Computed values

Compound & Symmetry & Case & Theory & Remark & Binding energy of interstitial I to the vacancy (positive if they attract, without zero-point energy) [eV] & Binding energy of interstitial I to the vacancy (positive if they attract, with zero-point energy from r2SCAN) [eV] \\
\hline
CuAl$_2$ & #140 & one I atom captured by the Al monovacancy, I coordinated by 4 Cu and 11 Al & PBEsol on rescaled r2SCAN geometries & not checked against measurements; the small cell strains the interstitial, raising its energy & 3.42 & 3.41 \\